Calculations on In2AlP2As (P3m1, no. 156) ((0001) in-plane biaxial strain of +0.5%) with DFT (r2SCAN) yield a lattice strain perpendicular to the (0001) planes of -0.268 %.
With r2SCAN+rVV10, we obtain for TaMoSe2Te2 (P3m1, no. 156) ((0001) in-plane biaxial strain of +1.6%) a lattice strain perpendicular to the (0001) planes of -0.649 %.
With r2SCAN+D3(BJ), we obtain for 1T-VTe2 (P-3m1) (-1.5% biaxial strain in the (0001) plane) a lattice strain perpendicular to the (0001) planes of 2.569 %.
Calculations on hexagonal Mg3BN3 ((0001) in-plane biaxial strain of -1%) with hybrid DFT (HSE06) yield a lattice strain perpendicular to the (0001) planes of 0.474 %.
Calculations on LaAuGa2 (R-3m) (+3% biaxial strain in the (0001) plane) with DFT (r2SCAN) yield a lattice strain perpendicular to the (0001) planes of -2.974 %.
With hybrid DFT (HSE06), we obtain for SrAlGaB2O7 (R3, no. 146) ((0001) in-plane biaxial strain of +3%) a lattice strain perpendicular to the (0001) planes of -2.428 %.
Calculations on Sn2GeSi2 (R-3m) (-0.8% biaxial strain in the (0001) plane) with DFT (r2SCAN) yield a lattice strain perpendicular to the (0001) planes of 0.352 %.
With r2SCAN+D3(BJ), we obtain for the titanium fluoride TiF (R-3m, no. 166) ((0001) in-plane biaxial strain of -1%) a lattice strain perpendicular to the (0001) planes of 0.749 %.
Calculations on HgZn7S6Te2 (P3m1, no. 156) ((0001) in-plane biaxial strain of +3%) with DFT (r2SCAN) yield a lattice strain perpendicular to the (0001) planes of -1.760 %.
With DFT (r2SCAN), we obtain for the aluminum gallium nitride AlGaN2 (R3m, no. 160) ((0001) in-plane biaxial strain of -1.6%) a lattice strain perpendicular to the (0001) planes of 0.635 %.
Calculations on the tin telluride SnTe (R-3m, no. 166) ((0001) in-plane biaxial strain of -0.75%) with r2SCAN+rVV10 yield a lattice strain perpendicular to the (0001) planes of 0.871 %.
Calculations on the lead tin sulfide Pb3SnS4 (R-3m, no. 166) ((0001) in-plane biaxial strain of +2.4%) with DFT (r2SCAN) yield a lattice strain perpendicular to the (0001) planes of -2.482 %.
Calculations on the scandium aluminum nitride ScAlN2 (R-3m, no. 166) ((0001) in-plane biaxial strain of +3%) with DFT (r2SCAN) yield a lattice strain perpendicular to the (0001) planes of -0.945 %.
Calculations on the magnesium zinc arsenide Mg2ZnAs2 (P3m1, no. 156) ((0001) in-plane biaxial strain of -1.5%) with DFT (r2SCAN) yield a lattice strain perpendicular to the (0001) planes of 0.885 %.
Calculations on the cadmium tin selenide Cd5Sn3Se8 (R-3m, no. 166) ((0001) in-plane biaxial strain of +1.5%) with DFT (r2SCAN) yield a lattice strain perpendicular to the (0001) planes of -1.529 %.
Calculations on Sn3TeSe5 (R3, no. 146) ((0001) in-plane biaxial strain of -0.75%) with r2SCAN+rVV10 yield a lattice strain perpendicular to the (0001) planes of 0.707 %.